Simulation summary

According to r²SCAN+rVV10, self-diffusion in bulk Mo (remark: the same calculation in r2SCAN missed its lab check; the saddle lies below the minimum in this method, so it's no true barrier) has a migration barrier of the Mo self-interstitial of -0.02 eV.